1. AgAu2Sn6 (C2/m): r2SCAN resistivity × MFP, worst axis 29.7 ×10⁻¹⁶ Ω m²
2. Ba2CuAu3Sn4 (P-4m2): r2SCAN resistivity × MFP, worst axis 29.3 ×10⁻¹⁶ Ω m²
3. orthorhombic La4AsP2O (Cmcm, no. 63): r²SCAN+rVV10 resistivity × MFP, worst axis 174 ×10⁻¹⁶ Ω m²
4. orthorhombic ZrV2B4 (Immm, no. 71): r2SCAN resistivity × MFP, worst axis 29.8 ×10⁻¹⁶ Ω m²
5. CoFeRhS4 (P4122): r2SCAN resistivity × MFP, worst axis 743 ×10⁻¹⁶ Ω m², degree of transport spin polarisation 90 %
6. orthorhombic Ba6Ag2Al (Fmmm, no. 69): r²SCAN+rVV10 resistivity × MFP, worst axis 30.1 ×10⁻¹⁶ Ω m², degree of transport spin polarisation 1 %
7. tetragonal MgZrAs (P4/nmm, no. 129): r2SCAN resistivity × MFP, worst axis 21.0 ×10⁻¹⁶ Ω m²
8. rhombohedral MgCoSb (R-3m, no. 166): r2SCAN resistivity × MFP, worst axis 23.8 ×10⁻¹⁶ Ω m²
9. InSnSb (P63mc): r²SCAN+rVV10 resistivity × MFP, worst axis 19.0 ×10⁻¹⁶ Ω m²
10. orthorhombic Sc3Pt4In (Pmma, no. 51): r2SCAN resistivity × MFP, worst axis 13.8 ×10⁻¹⁶ Ω m²
11. monoclinic Ni2RhCu3 (P21/m, no. 11): r2SCAN resistivity × MFP, worst axis 15.0 ×10⁻¹⁶ Ω m², degree of transport spin polarisation 53 %
12. orthorhombic VNiPd (Pmmm, no. 47): r2SCAN resistivity × MFP, worst axis 33.9 ×10⁻¹⁶ Ω m²
13. tetragonal Ta2NbMo (P4/mmm, no. 123): r2SCAN resistivity × MFP, worst axis 5.74 ×10⁻¹⁶ Ω m²
14. monoclinic Sm4Pd4Si3 (C2/c, no. 15): r2SCAN resistivity × MFP, worst axis 42.6 ×10⁻¹⁶ Ω m²
15. CuNiMnS4 (Imma): r2SCAN resistivity × MFP, worst axis 50.6 ×10⁻¹⁶ Ω m², degree of transport spin polarisation -89 %
16. tetragonal TmZnSn2 (P4/nmm, no. 129): r2SCAN resistivity × MFP, worst axis 21.6 ×10⁻¹⁶ Ω m²
17. tetragonal Ir2FeGa (I4/mmm, no. 139): r2SCAN resistivity × MFP, worst axis 19.3 ×10⁻¹⁶ Ω m², degree of transport spin polarisation 80 %
18. tetragonal Sc2VAuN (P4/mmm, no. 123): r2SCAN resistivity × MFP, worst axis 36.4 ×10⁻¹⁶ Ω m²
19. Au8AlGe2 (Immm): r2SCAN resistivity × MFP, worst axis 22.5 ×10⁻¹⁶ Ω m²
20. monoclinic CaPt6B3 (Cm, no. 8): r2SCAN resistivity × MFP, worst axis 32.3 ×10⁻¹⁶ Ω m²
21. orthorhombic BaSrCuSi3 (Fmmm, no. 69): r2SCAN resistivity × MFP, worst axis 138 ×10⁻¹⁶ Ω m²
22. tetragonal Ti2RhGa (P4/mmm, no. 123): r2SCAN resistivity × MFP, worst axis 9.70 ×10⁻¹⁶ Ω m², degree of transport spin polarisation -7 %
23. tetragonal Ba2Rh3PtSb4 (P-4m2, no. 115): r2SCAN resistivity × MFP, worst axis 50.2 ×10⁻¹⁶ Ω m²
24. tetragonal Ti2MoPt (P4/mmm, no. 123): r2SCAN resistivity × MFP, worst axis 14.5 ×10⁻¹⁶ Ω m²
25. orthorhombic EuAg5In (Pnma, no. 62): r2SCAN resistivity × MFP, worst axis 30.7 ×10⁻¹⁶ Ω m²
26. Hf2Ru5GaB2 (P4/mbm): r2SCAN resistivity × MFP, worst axis 21.3 ×10⁻¹⁶ Ω m²
27. orthorhombic Co2NiGe2 (Pmma, no. 51): r2SCAN resistivity × MFP, worst axis 28.9 ×10⁻¹⁶ Ω m², degree of transport spin polarisation 4 %
28. Rh2AuGe4 (R-3m): r2SCAN resistivity × MFP, worst axis 16.2 ×10⁻¹⁶ Ω m²
29. Sc3Pd2Au3 (P-62m): r2SCAN resistivity × MFP, worst axis 19.1 ×10⁻¹⁶ Ω m²
30. trigonal Mg2Zr3TiC2 (P3m1, no. 156): r2SCAN resistivity × MFP, worst axis 41.3 ×10⁻¹⁶ Ω m², degree of transport spin polarisation 20 %
31. hexagonal NiS (P63/m, no. 176): r2SCAN resistivity × MFP, worst axis 33.2 ×10⁻¹⁶ Ω m²
32. monoclinic CaEu2TaO6 (P21/c, no. 14): r2SCAN resistivity × MFP, worst axis 699 ×10⁻¹⁶ Ω m²